Calculated properties

With r2SCAN, we obtain for HfZr₃Ta₂N₆ [Cm, #8] a lattice constant a of 12.24 Å, a lattice constant b of 3.095 Å and a lattice constant c of 7.698 Å. Calculations on a neutral Mo vacancy (next to 2 Mo and 6 W) in W₃Mo₅ [Im-3m, #229] (32-atom supercell) with HSE06 yield a density of states within about 0.4 eV of the Fermi level of 0.396 states/eV per atom. Calculations on P replacing Se (next to 1 Hf and 2 Ta) in TiHf₂TaSe₈ [C2/m, #12] (1 of 24 replaced) with LDA yield a density of states within about 0.4 eV of the Fermi level of 0.357 states/eV per atom. Calculations on a chalcopyrite InGaSb₂(110) slab (t_film = 11.2 Å) with WC yield an ionization potential of 4.4 eV. Calculations on a neutral Sr interstitial in SrNiTeO6 [P312] (27-atom cell) with PBEsol+SOC yield a net spin moment of the cell of 2 μB, a largest spin moment on one atom of 0.679 μB and a largest orbital moment on one atom, in size of 0.048 μB. With PBEsol, we obtain for a neutral Te vacancy in tin ditelluride [P-3m1, #164] (27-atom supercell) (remark: doubtful) a density of states within about 0.4 eV of the Fermi level of 0.584 states/eV per atom. With optPBE-vdW, we obtain for a neutral Tl-on-P antisite in Pt5TlP [P4/mmm] (28-atom cell, from the pure elements) (remark: doubtful: it includes the strain energy of another functional's geometry) a formation energy of 3.9 eV. With BEEF-vdW, we obtain for a MgY₃N(10-10) slab [R-3c, #167] (t_film = 5.9 Å) a density of states within about 0.2 eV of the Fermi level of 1.012 states/eV per atom.